First-principles data

V(N(CH3)2)3(SiH3) + HN(CH3)2 product channel of the gas-phase V(N(CH3)2)4 + SiH4 reaction
functional: transition-state theory with Eckart tunneling on r2SCAN-D4//ωB97X-D3(BJ)
remark: not checked against measurements
base-10 logarithm of the limiting high-pressure rate constant k∞ in cm³ molecule⁻¹ s⁻¹ at 100 °C: -29.7
base-10 logarithm of the limiting high-pressure rate constant k∞ in cm³ molecule⁻¹ s⁻¹ at 200 °C: -25.9
base-10 logarithm of the limiting high-pressure rate constant k∞ in cm³ molecule⁻¹ s⁻¹ at 300 °C: -23.4
base-10 logarithm of the limiting high-pressure rate constant k∞ in cm³ molecule⁻¹ s⁻¹ at 400 °C: -21.6

gas-phase reaction of CrO2Cl2 with HN(CH3)2 giving CrO2(N(CH3)2)Cl and HCl
functional: transition-state theory with Eckart tunneling on r2SCAN-D4//ωB97X-D3(BJ)
remark: the same calculation in ωB97M-V missed its lab check on rates
base-10 logarithm of the limiting high-pressure rate constant k∞ in cm³ molecule⁻¹ s⁻¹ at 100 °C: -16.7
base-10 logarithm of the limiting high-pressure rate constant k∞ in cm³ molecule⁻¹ s⁻¹ at 200 °C: -16.3
base-10 logarithm of the limiting high-pressure rate constant k∞ in cm³ molecule⁻¹ s⁻¹ at 300 °C: -15.9
base-10 logarithm of the limiting high-pressure rate constant k∞ in cm³ molecule⁻¹ s⁻¹ at 400 °C: -15.7

protolytic cleavage of a ligand from TiBr4 by CH3C(O)OH yielding Ti(CH3C(O)O)Br3 and HBr in the gas phase
functional: transition-state theory with Eckart tunneling on r2SCAN-D4//ωB97X-D3(BJ)
remark: the same calculation in ωB97M-V missed its lab check on rates
base-10 logarithm of the limiting high-pressure rate constant k∞ in cm³ molecule⁻¹ s⁻¹ at 100 °C: -15.5
base-10 logarithm of the limiting high-pressure rate constant k∞ in cm³ molecule⁻¹ s⁻¹ at 200 °C: -15.2
base-10 logarithm of the limiting high-pressure rate constant k∞ in cm³ molecule⁻¹ s⁻¹ at 300 °C: -14.9
base-10 logarithm of the limiting high-pressure rate constant k∞ in cm³ molecule⁻¹ s⁻¹ at 400 °C: -14.7

gas-phase addition pathway from OsO4 + GeH4 to OsO2(GeH3O)(OH)
functional: transition-state theory with Eckart tunneling on r2SCAN-D4//ωB97X-D3(BJ)
remark: not checked against measurements; may be far slower at low pressure
base-10 logarithm of the limiting high-pressure rate constant k∞ in cm³ molecule⁻¹ s⁻¹ at 100 °C: -19.9
base-10 logarithm of the limiting high-pressure rate constant k∞ in cm³ molecule⁻¹ s⁻¹ at 200 °C: -18.3
base-10 logarithm of the limiting high-pressure rate constant k∞ in cm³ molecule⁻¹ s⁻¹ at 300 °C: -17.2
base-10 logarithm of the limiting high-pressure rate constant k∞ in cm³ molecule⁻¹ s⁻¹ at 400 °C: -16.4

the gas-phase abstraction Co(Me-amd)2 + CH3 → Co(CH3NC(CH2)NCH3)(Me-amd) + CH4, Me-amd: N,N'-dimethylacetamidinate
functional: transition-state theory with Eckart tunneling on PW6B95-D3(BJ)//ωB97X-D3(BJ)
remark: not checked against measurements
base-10 logarithm of the limiting high-pressure rate constant k∞ in cm³ molecule⁻¹ s⁻¹ at 100 °C: -17.0
base-10 logarithm of the limiting high-pressure rate constant k∞ in cm³ molecule⁻¹ s⁻¹ at 200 °C: -16.3
base-10 logarithm of the limiting high-pressure rate constant k∞ in cm³ molecule⁻¹ s⁻¹ at 300 °C: -15.7
base-10 logarithm of the limiting high-pressure rate constant k∞ in cm³ molecule⁻¹ s⁻¹ at 400 °C: -15.2

gas-phase protolysis Ni(CH2CHCH2)Cp + CH3CH2OH → Ni(CH3CH2O)Cp + CH3CHCH2
functional: transition-state theory with Eckart tunneling on r2SCAN-D4//ωB97X-D3(BJ)
remark: the same calculation in ωB97M-V missed its lab check on rates; needs a change of spin, so may be far slower; another path, which needs no crossing of spins, may set the rate
log10 of the high-pressure-limit rate constant (cm³ molecule⁻¹ s⁻¹) for the triplet pathway at 100 °C: -23.7
log10 of the high-pressure-limit rate constant (cm³ molecule⁻¹ s⁻¹) for the triplet pathway at 200 °C: -21.8
log10 of the high-pressure-limit rate constant (cm³ molecule⁻¹ s⁻¹) for the triplet pathway at 300 °C: -20.4
log10 of the high-pressure-limit rate constant (cm³ molecule⁻¹ s⁻¹) for the triplet pathway at 400 °C: -19.5

the gas-phase protolysis Si(CH3)3(N(CH3)2) + CH3SH → Si(CH3)3(SCH3) + HN(CH3)2
functional: transition-state theory with Eckart tunneling on r2SCAN-D4//ωB97X-D3(BJ)
remark: the same calculation in ωB97M-V missed its lab check on rates; part of the path wasn't followed, so the barrier may be higher
base-10 logarithm of the limiting high-pressure rate constant k∞ in cm³ molecule⁻¹ s⁻¹ at 100 °C: -26.8
base-10 logarithm of the limiting high-pressure rate constant k∞ in cm³ molecule⁻¹ s⁻¹ at 200 °C: -24.5
base-10 logarithm of the limiting high-pressure rate constant k∞ in cm³ molecule⁻¹ s⁻¹ at 300 °C: -22.9
base-10 logarithm of the limiting high-pressure rate constant k∞ in cm³ molecule⁻¹ s⁻¹ at 400 °C: -21.8

SiH(CH3)3 + HBr → SiHBr(CH3)2 + CH4 (gas-phase protonolysis)
functional: transition-state theory with Eckart tunneling on CCSD(T)//ωB97X-D3(BJ)
remark: the same calculation in ωB97M-V missed its lab check on rates; its basis overbinds saddles with such heavy atoms, so the barrier is probably too low
base-10 logarithm of the limiting high-pressure rate constant k∞ in cm³ molecule⁻¹ s⁻¹ at 100 °C: -34.0
base-10 logarithm of the limiting high-pressure rate constant k∞ in cm³ molecule⁻¹ s⁻¹ at 200 °C: -29.6
base-10 logarithm of the limiting high-pressure rate constant k∞ in cm³ molecule⁻¹ s⁻¹ at 300 °C: -26.7
base-10 logarithm of the limiting high-pressure rate constant k∞ in cm³ molecule⁻¹ s⁻¹ at 400 °C: -24.6

gas-phase oxidative addition Ir(EtCp)(CO) + NH3 → IrH(EtCp)(NH2)(CO)
functional: transition-state theory with Eckart tunneling on r2SCAN-D4//ωB97X-D3(BJ)
remark: the same calculation in ωB97M-V missed its lab check on rates; needs a change of spin, so may be far slower; overstated, as the saddle lies below the reactants; may be far slower at low pressure; strong spin-orbit coupling is left out
log₁₀ k∞ at 100 °C (singlet PES, k∞ in cm³ molec⁻¹ s⁻¹): -9.3
log₁₀ k∞ at 200 °C (singlet PES, k∞ in cm³ molec⁻¹ s⁻¹): -9.8
log₁₀ k∞ at 300 °C (singlet PES, k∞ in cm³ molec⁻¹ s⁻¹): -10.4
log₁₀ k∞ at 400 °C (singlet PES, k∞ in cm³ molec⁻¹ s⁻¹): -10.9

Ir(Me-amd)(CO)2 + Cl → Ir(CH3NC(CH2)NCH3)(CO)2 + HCl in the gas phase, Me-amd: N,N'-dimethylacetamidinate
functional: transition-state theory with Eckart tunneling on PBE0-D3(BJ)//ωB97X-D3(BJ)
remark: not checked against measurements; overstated, as the saddle lies below the reactants; the pair may be trapped as a complex
base-10 logarithm of the limiting high-pressure rate constant k∞ in cm³ molecule⁻¹ s⁻¹ at 100 °C: -9.4
base-10 logarithm of the limiting high-pressure rate constant k∞ in cm³ molecule⁻¹ s⁻¹ at 200 °C: -9.4
base-10 logarithm of the limiting high-pressure rate constant k∞ in cm³ molecule⁻¹ s⁻¹ at 300 °C: -9.4
base-10 logarithm of the limiting high-pressure rate constant k∞ in cm³ molecule⁻¹ s⁻¹ at 400 °C: -9.6

gas-phase ligand-exchange reaction BH(CH3)2 + SiH4 → BH2CH3 + SiH3CH3
functional: transition-state theory with Eckart tunneling on PW6B95-D3(BJ)//ωB97X-D3(BJ)
remark: not checked against measurements
base-10 logarithm of the limiting high-pressure rate constant k∞ in cm³ molecule⁻¹ s⁻¹ at 100 °C: -26.7
base-10 logarithm of the limiting high-pressure rate constant k∞ in cm³ molecule⁻¹ s⁻¹ at 200 °C: -24.0
base-10 logarithm of the limiting high-pressure rate constant k∞ in cm³ molecule⁻¹ s⁻¹ at 300 °C: -22.2
base-10 logarithm of the limiting high-pressure rate constant k∞ in cm³ molecule⁻¹ s⁻¹ at 400 °C: -21.0

formation of PtH(PH2)Cl2(CO) from PtCl2(CO) and PH3 by gas-phase oxidative addition
functional: transition-state theory with Eckart tunneling on r2SCAN-D4//ωB97X-D3(BJ)
remark: the same calculation in ωB97M-V missed its lab check on rates; in ωB97M-V at 300 °C it's limited by collisions, so only an upper bound; overstated, as the saddle lies below the reactants; may be far slower at low pressure; the pair may be trapped as a complex
base-10 logarithm of the limiting high-pressure rate constant k∞ in cm³ molecule⁻¹ s⁻¹ at 100 °C: -9.4
base-10 logarithm of the limiting high-pressure rate constant k∞ in cm³ molecule⁻¹ s⁻¹ at 200 °C: -9.3
base-10 logarithm of the limiting high-pressure rate constant k∞ in cm³ molecule⁻¹ s⁻¹ at 300 °C: -9.3
base-10 logarithm of the limiting high-pressure rate constant k∞ in cm³ molecule⁻¹ s⁻¹ at 400 °C: -9.3

reaction of SiF4 with Si2Cl6 to form SiCl3SiF3 and SiCl3F in the gas phase
functional: transition-state theory with Eckart tunneling on PBE0-D3(BJ)//ωB97X-D3(BJ)
remark: not checked against measurements
base-10 logarithm of the limiting high-pressure rate constant k∞ in cm³ molecule⁻¹ s⁻¹ at 100 °C: -56.4
base-10 logarithm of the limiting high-pressure rate constant k∞ in cm³ molecule⁻¹ s⁻¹ at 200 °C: -47.5
base-10 logarithm of the limiting high-pressure rate constant k∞ in cm³ molecule⁻¹ s⁻¹ at 300 °C: -41.7
base-10 logarithm of the limiting high-pressure rate constant k∞ in cm³ molecule⁻¹ s⁻¹ at 400 °C: -37.6

the gas-phase ligand exchange InF3 + SiCl4 → InClF2 + SiCl3F
functional: transition-state theory with Eckart tunneling on ωB97M-V//ωB97X-D3(BJ)
remark: not checked against measurements; part of the path wasn't followed, so the barrier may be higher; overstated, as the saddle lies below the reactants
base-10 logarithm of the limiting high-pressure rate constant k∞ in cm³ molecule⁻¹ s⁻¹ at 100 °C: -11.0
base-10 logarithm of the limiting high-pressure rate constant k∞ in cm³ molecule⁻¹ s⁻¹ at 200 °C: -11.7
base-10 logarithm of the limiting high-pressure rate constant k∞ in cm³ molecule⁻¹ s⁻¹ at 300 °C: -12.1
base-10 logarithm of the limiting high-pressure rate constant k∞ in cm³ molecule⁻¹ s⁻¹ at 400 °C: -12.4

gas-phase ligand-exchange reaction CrO2Cl2 + SiH(CH3)3 → CrH(O)2Cl + SiCl(CH3)3
functional: transition-state theory with Eckart tunneling on ωB97M-V//ωB97X-D3(BJ)
remark: not checked against measurements
base-10 logarithm of the limiting high-pressure rate constant k∞ in cm³ molecule⁻¹ s⁻¹ at 100 °C: -24.6
base-10 logarithm of the limiting high-pressure rate constant k∞ in cm³ molecule⁻¹ s⁻¹ at 200 °C: -22.6
base-10 logarithm of the limiting high-pressure rate constant k∞ in cm³ molecule⁻¹ s⁻¹ at 300 °C: -21.2
base-10 logarithm of the limiting high-pressure rate constant k∞ in cm³ molecule⁻¹ s⁻¹ at 400 °C: -20.3

the gas-phase oxidative addition IrCp + H2O → IrHCp(OH)
functional: transition-state theory with Eckart tunneling on PBE0-D3(BJ)//ωB97X-D3(BJ)
remark: the same calculation in ωB97M-V missed its lab check on rates; needs a change of spin, so may be far slower; another path, which needs no crossing of spins, may set the rate; overstated, as the saddle lies below the reactants; may be far slower at low pressure; strong spin-orbit coupling is left out
log₁₀ k∞ at 100 °C (singlet PES, k∞ in cm³ molec⁻¹ s⁻¹): -9.3
log₁₀ k∞ at 200 °C (singlet PES, k∞ in cm³ molec⁻¹ s⁻¹): -9.2
log₁₀ k∞ at 300 °C (singlet PES, k∞ in cm³ molec⁻¹ s⁻¹): -9.4
log₁₀ k∞ at 400 °C (singlet PES, k∞ in cm³ molec⁻¹ s⁻¹): -9.8